DFT results

At the r2SCAN ΔSCF on r2SCAN+rVV10 geometries level, a Cl atom (bonded to Ir of the surface) of reacted Si2Cl6 (split into Cl2Si (on Ir and O), Cl3OSi (with O from the slab, on Ir) and Cl (on Ir)) on Ir(111) slab with a p(2×2) array of O adatoms in threefold fcc positions (¼ monolayer) (at a coverage of 0.98/nm²) (remark: not checked against measurements; other products may be lower) shows a core-level Cl 2p3/2 binding-energy shift (relative to Cl bonded to Si in gaseous Si2Cl6, after adding the adsorbate-free surface's work function) of -3.80 eV, an initial-state part of the Cl 2p3/2 shift (relative to Cl bonded to Si in gaseous Si2Cl6, after adding the adsorbate-free surface's work function) of -0.77 eV and a final-state (screening) part of the Cl 2p3/2 shift (relative to Cl bonded to Si in gaseous Si2Cl6, after adding the adsorbate-free surface's work function) of -3.03 eV.

According to GGA-PBEsol, perovskite-phase KTaO3 (orthorhombic Amm2 film, (001) epitaxy, isotropic in-plane strain +1%, pseudocubic b ≥ a) (remark: not checked against measurements; the cell is polar, so this may be a frozen ferroelectric's response; the soft mode is very sensitive to the pseudopotentials) has an ionic polarization from formal charges of 12.5 μC/cm².

At the HSE06+D3(BJ)//r2SCAN+rVV10 level, an adsorbed copper cluster of 4 atoms on single-layer MoSe2 (most stable structure located, not reacted with the substrate) (remark: the same calculation in r2SCAN+rVV10 missed its lab check) shows a binding energy per atom against isolated adatoms (positive if bound) of 0.63 eV, a binding energy per atom against free atoms (positive if bound) of 2.01 eV and an energy to split into adsorbed clusters of 2 and 2 atoms of 1.38 eV.

At the a mean-field microkinetic model on rev-vdW-DF2 (worse than guessing on published processes) level, thermal ALD of Rh on Rh(111) from Rh(MeCp)(chd), then (CH3)2NNH2 (doses: 10 Pa for 2 s then 100 Pa for 10 s, with 5 s purges, chd: 1,3-cyclohexadiene) (remark: this model missed its lab check; the model has no sink for the precursor's carbon, so any that stays limits growth; no growth of Rh, with solid C favoured; that may be false, as this functional puts deposition too far uphill) shows a net Rh growth per cycle (100 °C) of 0.00 atoms/nm², a net Rh growth per cycle (200 °C) of 0.00 atoms/nm², a net Rh growth per cycle (300 °C) of 0.00 atoms/nm² and a net Rh growth per cycle (400 °C) of 0.057 atoms/nm².